Computed values

[transition-state theory on r2SCAN+rVV10 (no better than guessing on published processes)] bare TiN(100) versus amorphous SiO2 with 4.1 OH per nm², initial uptake of tricarbonyl(trimethylenemethane)ruthenium after the inhibitor pyridine (100 Pa; a layer with a one-molecule gap in each cell wherever it stays), precursor at 10 Pa (remark: this method missed its lab check on sticking probabilities; first steps on ideal surfaces, not a film's selectivity; one patch of a glass that a learned potential made; the reference surface relaxed to a lower form; the slab has a lower form; this approach missed its lab check on selectivity; uptake on TiN(100) may be too low): log10 of the uptake rate on TiN(100) over that on SiO2 (150 °C) = -15.7